* As2Se3 (No. 164): LDA (VWN) electron effective mass m* 0.12 mₑ; vs experimental value: As2Se3 (phase not stated): electron mass 0.36 m_e
* YScSb2 (P-3m1): DFT-HSE06 (remark: doubtful: it includes the strain energy of another functional's geometry) ΔH_f -1.23 eV atom⁻¹